{"compound": "bixbyite In2O3", "space_group": "Ia-3, #206", "system": "complex formed by a N substitutional on O and a Zn substitutional on In, charge +2, spin 1, on the In site with 6 O at a mean 2.19 Å, about C1 symmetry, nucleus: In with 5 O at 2.09 to 2.18 Å, 2.68 Å from the atom with the most spin", "method": "PBEsol on HSE06 geometries", "remark": "the isotropic part lacks core polarization", "isotropic part of the ¹¹⁵In hyperfine interaction [MHz]": 4.94, "anisotropic ¹¹⁵In hyperfine interaction constant b (A∥ = a + 2b) [MHz]": 5.39}